First-principles data

Compound & Case & Theory & Remark & Result \\
\hline
bare (110) face of RuAl & surface Ru atom (bonded to 6 Al and 4 Ru, and to N of the adsorbate; 0.1 Å above the adsorbate-free surface's top heavy atom) beside intact adsorbed EtNH2, coverage 1.00 per nm² & PBEsol ΔSCF on r2SCAN+rVV10 geometries & its lab check passed, but had no case like this & ΔEB(Ru 3d5/2) relative to the substrate line 0.20 eV \\
bare monoclinic-phase HfO2 (001) substrate & Ru atom (bonded to 4 O, and to O of the surface) of intact adsorbed RuO4, coverage 0.95 per nm² & HSE06 ΔSCF on r2SCAN+rVV10 geometries & not checked against measurements; the surface is metastable, as it has a lower form; a bond of the surface opens; less sure, as electrons probably drifted into a level that the hole pulls down; less sure for a transition metal in a compound & Ru 3d5/2 core-level shift with respect to Ru bound to 4 O atoms in gaseous RuO4 -4.14 eV \\
β-Si3N4 (0001) surface without adsorbates & Ru atom (bonded to 7 C, and to N and Si of the surface) of intact adsorbed Ru(EtCp)2, coverage 0.67 per nm² & HSE06 ΔSCF on r2SCAN+rVV10 geometries & not checked against measurements; the surface is metastable, as it has a lower form; partly dissociated, with a bond stretched by over 18%; less sure for a transition metal in a compound & core-level Ru 3d5/2 binding-energy shift (relative to Ru bonded to 10 C in gaseous Ru(EtCp)2) 1.05 eV \\